MoOCl4 (molybdenum oxytetrachloride) (I4, tetragonal)
functional: HSE06
calculated direct gap E_g^dir: 2.39 eV

Ti4La4SrO15 (P-3c1, trigonal)
functional: DD-RSH-CAM with spin-orbit coupling
calculated E_g^dir − E_g (DD-RSH-CAM): 0.00 eV

Au4Sr3 (R-3, rhombohedral), wavelength: 633, thickness: 10
functional: PBEsol
smallest eigenvalue of the plasma frequency tensor: 3.09 eV
ratio of the second-largest to the largest principal plasma energy: 0.85

BaPd4Ge12 (Im-3)
functional: PBEsol
average linear CTE at 300 K from full quasi-harmonic PBEsol calculations: 11.1 10⁻⁶/K
magnitude ratio of negative to positive mode contributions to the CTE at 300 K (PBEsol): 9 %